According to r2SCAN+rVV10//rev-vdW-DF2, the H-transfer step from adsorbed CH3CH2CH to the Mo(321) surface, CH3CH2CH* → CH3CH2C* + H* (remark: not checked against measurements) has a ΔE of reaction with adsorbates at infinite separation of -0.84 eV.
At the rev-vdW-DF2 level, the surface reaction between WCl5* and AlH2* giving WCl4* and AlH2Cl* on tungsten (110) (remark: this method puts whole depositions too far uphill) shows a ΔE of reaction with adsorbates at infinite separation of -0.89 eV.
According to optB88-vdW//rev-vdW-DF2, H2O* + Cl* → HCl* + OH* on Al-terminated Al3Ta(110) (remark: not checked against measurements) has a ΔE of reaction with adsorbates at infinite separation of 0.40 eV.
At the optB88-vdW//r2SCAN+rVV10 level, the reaction O-H* + Ru(tmm)(CO)3 → O-Ru(CO)3(tmm·H)* (Ru(tmm)(CO)3 = tricarbonyl(trimethylenemethane)ruthenium) on hydroxylated monoclinic ZrO2(-111), with 4.5 bridging OH per nm² (1.33 nm² cell) (remark: not checked against measurements) shows an energy change of reaction from isolated reactants to adsorbed products of -0.65 eV.
At the rev-vdW-DF2 level, the reaction N2* → 2 N* on Si-terminated CoSi2(111) (remark: not checked against measurements; the surface itself rearranges) shows a ΔE of reaction with adsorbates at infinite separation of 0.89 eV.
At the optB88-vdW//rev-vdW-DF2 level, the conversion of Al(iPr2AMD)(CH3)2* to Al(CH3)2* and iPr2AMD* on NiAl(110) with both Al and Ni in the terminating layer (iPr-amd: N,N'-diisopropylacetamidinate) (remark: this method puts whole depositions too far uphill) shows a ΔE of reaction with adsorbates at infinite separation of -0.11 eV.
At the RPBE//rev-vdW-DF2 level, the reaction Hhfac* → hfac* + H* on Al-terminated θ-CuAl2(001) (Hhfac: hexafluoroacetylacetone (enol), hfac: hexafluoroacetylacetonate) (remark: not checked against measurements; the surface itself rearranges) shows a ΔE of reaction with adsorbates at infinite separation of -0.57 eV.
At the rev-vdW-DF2 level, the H-transfer step from adsorbed CH2CH to the Ru(10-15) surface, CH2CH* → C2H2* + H* (remark: not checked against measurements) shows a ΔE of reaction with adsorbates at infinite separation of -0.61 eV.
At the RPBE//rev-vdW-DF2 level, the CH3NH* ⟶ CH2NH* + H* dissociation on the mixed Ru/Si-terminated (110) facet of RuSi (CsCl type) (remark: not checked against measurements) shows a ΔE of reaction with adsorbates at infinite separation of 0.62 eV.
According to RPBE//r2SCAN+rVV10, the etch step *NbBr3 + *Br → NbBr4(g) (the Nb is an adatom, and takes Br from the terrace) on Nb(110) with 0.8 Br/nm² on the terrace (1.23 nm² cell) (remark: not checked against measurements; the open-shell product is less sure) has a ΔE_rxn (to separated products) of 4.10 eV, a desorption energy of the product molecule of 3.80 eV and a product desorption energy from the most stable adsorption geometry found of 3.83 eV.
According to RPBE//rev-vdW-DF2, the dissociation of adsorbed CH3NC into adsorbed CH2NC and H on the Co/Si-terminated CoSi(100) surface (remark: not checked against measurements) has a ΔE of reaction with adsorbates at infinite separation of 0.96 eV.
At the r2SCAN+rVV10 level, the reaction O-H* + MoCl5 → O-MoCl4* + HCl at a full inhibitor layer of aniline (bound by aniline + OH* → C6H6N* + H2O; 2.7 per nm²), less one molecule per cell, on amorphous MoO3 with an OH density of 4.1 nm⁻², as a model of native Mo oxide (1.46 nm² cell) (remark: not checked against measurements; one patch of a glass that a learned potential made; the separated products may be too high) shows an overall reaction energy, separated reactants to separated products of -0.81 eV.
According to RPBE//rev-vdW-DF2, the H-transfer step from adsorbed COOH to the Rh(111) surface, COOH* → CO2* + H* (remark: not checked against measurements) has a ΔE of reaction with adsorbates at infinite separation of -0.26 eV.
At the rev-vdW-DF2//r2SCAN+rVV10 level, the reaction N-H* + Hf(MeCp)2Me2 → N-Hf(MeCp)2Me* + CH4 (Hf(MeCp)2Me2 = dimethylbis(methylcyclopentadienyl)hafnium) on amorphous Si3N4 film surface with NH2 and NH site densities of 4.3 and 4.3 nm⁻², respectively (2.33 nm² cell) (remark: not checked against measurements; its edge-sharing tetrahedra may be unusually reactive; one patch of a glass that a learned potential made; the slab has a lower form) shows an energy change of reaction from isolated reactants to adsorbed products of -2.11 eV, an overall reaction energy, separated reactants to separated products of -1.93 eV and a desorption energy E_des of the gas-phase product of 0.18 eV.
According to rev-vdW-DF2, the reaction Ta((CH3)3CN)(N(CH3)2)3(NH2)* → Ta((CH3)3CN)(N(CH3)2)2(NH2)* + N(CH3)2* on N-terminated ε-TaN(10-11) (remark: this method puts whole depositions too far uphill) has a ΔE of reaction with adsorbates at infinite separation of -1.58 eV.
At the rev-vdW-DF2 on r2SCAN+rVV10 geometries level, the reaction Al-N + HCl → Al-Cl + H-N of one molecule with one Al-N bond in glassy AlN (mean over 3 typical bonds) (remark: the same calculation in r2SCAN+rVV10 missed its lab check on reaction energies; a learned potential made the glass; the search is unsure in glasses with a metal; at some sites the attacked bond doesn't fully break) shows a reaction energy ΔE referenced to the isolated molecule and the bare glass, negative if favorable of 2.56 eV.
At the rev-vdW-DF2 level, the reaction SiBr2* → SiBr* + Br* on Si-terminated TiSi(210) (axes b < c < a) (remark: not checked against measurements) shows a ΔE of reaction with adsorbates at infinite separation of 0.05 eV.
According to ωB97M-V//r2SCAN+rVV10, the reaction SiHSiH3(g) + H* → SiH2(SiH3)* (insertion in a surface bond) at a surface Sn atom next to Ge on Ge(001)-2x1:H (2.56 nm² cell) (remark: not checked against measurements; a structure isn't fully relaxed) has an E(product) − E(separated reactants) of -2.97 eV.
According to PBE0-D3(BJ) on r2SCAN+rVV10 geometries, the reaction Si-CH3 + H2O → Si-OH + CH4 of one molecule with one Si-CH3 bond in Si27C18O45H54 model of organosilicate glass (SiCOH) with a methyl-to-silicon ratio of 2:3 (at one 1.83 Å bond picked for a low transition state, with the attacked Si bonded to 3 O and 1 C, and the leaving C to 3 H and 1 Si at angles of 111°, 111° and 111° to the bond) (remark: the same calculation in r2SCAN+rVV10 missed its lab check on reaction energies; the glass is a bond-switching model) has an E_products − E_reactants (free molecule and empty glass as reactants, byproduct removed to the gas phase) of -1.04 eV.
At the r2SCAN+rVV10 level, the reaction O-H* + SiH(NMe2)3 → O-SiH(NMe2)2* + HNMe2 (SiH(NMe2)3 = tris(dimethylamino)silane) at a full inhibitor layer of (dimethylamino)trimethylsilane (bound by SiMe3(NMe2) + H* → SiC3H9* + C2H7N; 2.8 per nm²) on amorphous SiO2 with 4.1 OH per nm² (1.45 nm² cell) (remark: not checked against measurements; one patch of a glass that a learned potential made; the by-product is still bonded; the slab has a lower form) shows an E(intermediate with bound byproduct) − E(separated reactants) of 1.29 eV.
According to ωB97M-V//r2SCAN+rVV10 with a CCSD(T) cluster correction, the etch step (*Si)SiHF2 → *SiF + SiHF(g) (SiHF leaving) on Si(111) with one H on each top Si atom (1.15 nm² cell) (remark: r2SCAN+rVV10 missed its lab check on desorption) has a ΔE_rxn (to separated products) of 2.75 eV.
According to rev-vdW-DF2//r2SCAN+rVV10, the reaction acetone → acetone* (bound by its C and its O) on amorphous Al2O3 with 7.2 OH per 100 Å² of surface (1.11 nm² cell) (remark: not checked against measurements; one patch of a glass that a learned potential made; the slab has a lower form) has an energy change from isolated reactants to adsorbed products, surface annealed of -0.70 eV.
At the ωB97M-V//r2SCAN+rVV10 level, the reaction O-H* + Hf(OtBu)4 → O-Hf(OtBu)3* + tBuOH (Hf(OtBu)4 = tetrakis(tert-butoxo)hafnium) at a full inhibitor layer of aniline (bound by aniline + OH* → C6H6N* + H2O; 4.2 per nm²) on amorphous HfO2 with 6.7 OH per 100 Å² of surface (1.19 nm² cell) (remark: not checked against measurements; a surface atom is drawn up, over an unknown barrier; one patch of a glass that a learned potential made; the separated products may be too high) shows an overall reaction energy, separated reactants to separated products of 0.83 eV.
According to rev-vdW-DF2, Al(CH3)2Cl* → Al(CH3)Cl* + CH3* on Al-terminated RuAl(100) (remark: this method puts whole depositions too far uphill) has a ΔE of reaction with adsorbates at infinite separation of 0.43 eV.